First-principles data

Fe₂Cu₂Si [No. 63]
functional: r²SCAN
energy of formation: -0.1 eV/atom

MgPd₂In [No. 139]
functional: r²SCAN
energy of formation: -0.7 eV/atom

ScSbSe₃ [No. 70]
functional: r2SCAN+rVV10
energy of formation: -1.1 eV/atom

rhodium vanadate (RhVO₄) [No. 109]
functional: HSE
energy of formation: -1.7 eV/atom

LaRu₂Ge₂ [No. 139]
functional: r²SCAN
energy of formation: -0.7 eV/atom

BaBe₁₃ [No. 226]
functional: GGA-PBEsol
energy of formation: 0.0 eV/atom

K₈Ba₈Nb₇AsS₃₂ [No. 6]
functional: HSEsol
energy of formation: -1.5 eV/atom

Tl15Sr16AuBr32Cl16 [P2]
functional: r2SCAN+rVV10
energy of formation: -1.9 eV/atom

HfNb₅S₈ [No. 6]
functional: r²SCAN
energy of formation: -1.4 eV/atom

Zr₃GeO₈ [No. 121]
functional: r²SCAN
energy of formation: -3.3 eV/atom

BaSc₄Ru₄ [No. 139]
functional: r²SCAN
energy of formation: -0.3 eV/atom

NiInSb [No. 216]
functional: r²SCAN
energy of formation: -0.2 eV/atom

Ge₂SeS₃ [No. 137]
functional: r2SCAN+rVV10
energy of formation: -0.4 eV/atom

CaTbFeCoSi₄ [No. 11]
functional: r²SCAN
energy of formation: -0.6 eV/atom

RbTa8C4Se8 [P3m1]
functional: r²SCAN
energy of formation: -0.9 eV/atom

KMn₁₅S₁₅Cl [No. 160]
functional: HSE
energy of formation: -1.1 eV/atom